Simulation summary

compound & symmetry & theory & calculated band-gap energy [eV] \\
\hline
(NH4)2K10LiZn6RhF28 & P1 & DFT-HSE06 & 4.52 \\
Be2Ge3O8 & Pmn2_1, orthorhombic & DFT-HSE06 & 3.96 \\
Sr3Pb2Be4Ti4O17 & C2, monoclinic & DFT-HSE06 & 3.52 \\
americium(II) oxide (AmO) & Fm-3m, cubic & DFT-HSE06 & 0.00 \\
MgTiN2 & I4_1/amd, tetragonal & DFT-HSE06 & 0.75 \\
NaZr2(PO4)3 & R-3c & DFT-HSE06 & 6.21 \\
AgHgGaTe3 & Cm & DFT-HSE06 & 0.34 \\
Cs2TeSeS & Cc, monoclinic & DD-RSH-CAM with spin-orbit coupling & 2.37 \\
lead niobate (PbNb2O6) & P-31c, trigonal & DFT-HSE06 & 3.71 \\
Ca3Be3Te2O12 & Ia-3d & DFT-HSE06 & 5.38 \\
Zn4Be13S16 & C2, monoclinic & DFT-HSE06 & 2.53 \\
MgHgSb2 & P21/c & r2SCAN+rVV10 & 0.35 \\